crystal; space group; case; functional; result
Ca2RbCl5; No. 71; (100) facet, 10.5 Å thick; BLYP+D3(BJ); computed E_gap 4.37 eV
PdF2; Pa-3; Al substituting for Pd, 1 in 8; r2SCAN; density of states within about 0.4 eV of the Fermi energy 0.745 states/eV per atom